{"formula": "monoclinic Lu3Bi2SbO6", "sg": "C2/m", "xc": "HSE", "calculated E_gap [eV]": 0.0}
{"formula": "tetragonal K2HgSe2", "sg": "I4/mmm", "xc": "SOGGA11", "calculated E_gap [eV]": 2.4}